DFT results

Y2Te5 (Cmcm); PBEsol; formation energy per atom: -1.1 eV per atom
Ge3As2Te6(0001) slab (R-3m); r2SCAN+D4; ionization potential: 4.6 eV
Zr5CuSb3 (P6_3/mcm); r²SCAN; formation energy per atom: -0.8 eV per atom
Sc6Mg5Hg (Cmmm); r2SCAN+rVV10 (remark: the magnetic order is undecided); largest atom-resolved magnetic moment: 0.21 μ_B; net magnetization: 0.05 T; magnitude of the spin polarisation of the Fermi-level density of states: 19 %; energy gain of the FM state over the most stable alternative spin configuration: 3 meV per magnetic atom
Pd3Te8 (R-3); r²SCAN; shear elastic modulus: 29 GPa; Young's modulus: 76 GPa
Sr3Cu4Ge4(114) slab (Immm); r²SCAN; WF: 3.5 eV
ZrSn2 (P6_222); r²SCAN; crystallographic density D_x: 7.98 g/cm3; energy relative to competing phases: 7 meV per atom; energy of cohesion: 4.47 eV per atom; total density of states (TDOS) at E_F: 0.43 per eV per atom
copper arsenate (P-1); HSE06; largest atom-resolved magnetic moment: 0.77 μ_B; net magnetization: 0.00 T; energy gain of the FM state over the most stable alternative spin configuration: -7 meV per magnetic atom
FeIr4 (I4/m); r2SCAN+rVV10; net spin moment: 0.0 Bohr magnetons per atom
Cu2SnSeS2 (Cmc2_1); r²SCAN; volume: 21 Å3/atom
CaZn11 (I41/amd); PBEsol; volume: 15 Å3/atom
Dy3ZrN4 (Cmmm); r2SCAN+rVV10; crystallographic density D_x: 9.64 g/cm3; energy relative to competing phases: 4 meV per atom; total density of states (TDOS) at E_F: 0.14 per eV per atom